With TASK, we obtain for a V_O centre in the near-interface region of the SiO$_2$/4H-SiC(1$\bar{1}$00) system (4.4 Å from interface 1 in a-SiO$_2$, coordinated by 2 Si) (remark: one site in one model; shallow levels aren't counted) a most stable defect charge state at the valence-band edge of 4H-SiC of 2 e and a q(E$_F$ = E$_C$), 4H-SiC of 0.00 e.